Task: estimate the r2SCAN+rVV10//rev-vdW-DF2 result for the reaction Ti(N(CH3)2)3Cp(g) + 3 SiH3Cl(g) → TiSi2(s) + SiHCl3(g) + 3 CH3NCH2(g) + 5/2 C2H4(g) + 3 H2(g) (remark: this method missed its lab check, putting depositions too far uphill).
Answer: electronic reaction energy 4.14 eV, reaction free energy with each gas at 1 bar (200 °C) 0.11 eV, reaction free energy with each gas at 1 bar (300 °C) -0.67 eV and reaction free energy with each gas at 1 bar (400 °C) -1.44 eV

Task: estimate the RPBE//rev-vdW-DF2 result for the reaction CH2C(CH)OH* → CH2COH* + CH* on Ir(111).
Answer: activation barrier from the adsorbed reactant 0.56 eV